Simulation summary

r2SCAN meta-GGA run on cubic Sc3TlO (space group #221) finished: bulk modulus K = 108 GPa
GFN1-xTB (tight binding) run on hexagonal ordered GaSb0.25As0.75 (space group #186), lattice fixed to that of Ga4SbP3 finished: bulk modulus K = 75 GPa
r2SCAN meta-GGA run on tetragonal ordered Sn0.0625Ge0.125Si0.8125 (space group #111) finished: bulk modulus K = 89 GPa
DFT (PBEsol) run on monoclinic Al2Zr2Se3S3 (space group #6) finished: bulk modulus K = 55 GPa
DFT (PBEsol) run on orthorhombic TiZr2C2 (space group #71), lattice fixed to that of HfZr2C2 finished: bulk modulus K = 129 GPa
MACE-MPA-0 (machine-learned potential) run on Pd3IrTe6 (space group Cm) finished: bulk modulus K = 42 GPa
SevenNet-l3i5+D3(BJ) (machine-learned potential) run on SnAu2F8 (space group P-1) finished: bulk modulus K = 21 GPa
PET-OMat-S (machine-learned potential) run on monoclinic InHfTi2N4 (space group #10) finished: bulk modulus K = 217 GPa
r2SCAN meta-GGA run on Zr3Mo5 (space group Im-3m) finished: bulk modulus K = 179 GPa
rVV10 run on monoclinic InAl3STe5 (space group #8), lattice fixed to that of InSb3STe5 (remark: doubtful: a control may not isolate what it is meant to, or may not be quite as described) finished: bulk modulus K = 17 GPa
PET-OMat-S (machine-learned potential) run on hexagonal Mg3Y3RhCuZn (space group #189) finished: bulk modulus K = 58 GPa
r2SCAN meta-GGA run on orthorhombic Ir3AgCu2Al2 (space group #47) finished: bulk modulus K = 216 GPa
PET-OMat-S (machine-learned potential) run on CsRbMgH4 (space group Cmcm) finished: bulk modulus K = 17 GPa
SevenNet-0 (machine-learned potential) run on cubic ZrFeCo4 (space group #216) finished: bulk modulus K = 198 GPa
MACE-MPA-0 (machine-learned potential) run on monoclinic PtCu5 (space group #10) finished: bulk modulus K = 149 GPa
MACE-MPA-0 (machine-learned potential) run on tetragonal BaTa4O6 (space group #123) finished: bulk modulus K = 192 GPa
r2SCAN meta-GGA run on monoclinic AuRhS2 (space group #13), lattice fixed to that of AuCoS2 finished: bulk modulus K = 179 GPa
r2SCAN meta-GGA run on orthorhombic NbVO4 (space group #31) finished: bulk modulus K = 98 GPa
PET-OMat-S (machine-learned potential) run on orthorhombic BAlPSb (space group #24) finished: bulk modulus K = 83 GPa
r2SCAN meta-GGA run on CuZn (space group Pmmn) finished: bulk modulus K = 129 GPa [measured: CuZn (Pm-3m): bulk modulus 116.1 GPa (298 K, adiabatic, from single-crystal elastic constants, ultrasonic)]
DFT (PBEsol) run on hexagonal Hf6ZnBi2 (space group #189) finished: bulk modulus K = 117 GPa
DFT (PBEsol) run on tetragonal Fe4Cd3Ge (space group #123) finished: bulk modulus K = 128 GPa
r2SCAN meta-GGA run on rhombohedral SrGeH6 (space group #166) finished: bulk modulus K = 42 GPa
DFT (PBEsol) run on orthorhombic InAl2As3 (space group #44) finished: bulk modulus K = 67 GPa
PET-OMat-S (machine-learned potential) run on rhombohedral Cd7S5SeTe (space group #160) finished: bulk modulus K = 48 GPa
DFT (PBEsol) run on cubic MoSi (space group #198) finished: bulk modulus K = 229 GPa
DFT (PBEsol) run on monoclinic CoPdNi4 (space group #12) finished: bulk modulus K = 224 GPa
SevenNet-l3i5 (machine-learned potential) run on orthorhombic PbTi2SnO6 (space group #38) finished: bulk modulus K = 56 GPa
PET-OMat-S (machine-learned potential) run on tetragonal AlW7 (space group #123) finished: bulk modulus K = 262 GPa
EAM (force field) run on orthorhombic Pt3Co7 (space group #38) finished: bulk modulus K = 199 GPa
MACE-MPA-0 (machine-learned potential) run on PtCo3Pd (space group Imm2) finished: bulk modulus K = 203 GPa
HSE12 run on LaRu2Zn2C (space group P4/mmm) finished: bulk modulus K = 157 GPa